Task: estimate the RPBE result for a substitutional F dopant (F(C)) in cubic diamond (C) (substituted fraction x = 1/32) (remark: doubtful: it includes the strain energy of another functional's geometry).
Answer: substitution energy 6.92 eV

Q: What does PET-OMat-S (machine-learned potential) give for Y substituting for Zr in HfZrO4 [P21] (1 in 4)?
A: The substitution energy is 2.16 eV.